First-principles data

r2SCAN gives TiMo3 in #65 a DOS within ~0.2 eV of E_F of 0.838 states/eV per atom, an average Fermi velocity of 4.629 10⁵ m/s, a Hill shear modulus of 96.69 GPa, a Hill-averaged Young's modulus of 253.7 GPa, an orientationally averaged unscreened plasma frequency of 6.563 eV and a ρ_0λ averaged over transport directions of 7.134 10⁻¹⁶ Ω m².

PW91 predicts that HfNbN in #156 has a DOS within ~0.2 eV of E_F of 0.237 states/eV per atom and an average Fermi velocity of 3.517 10⁵ m/s.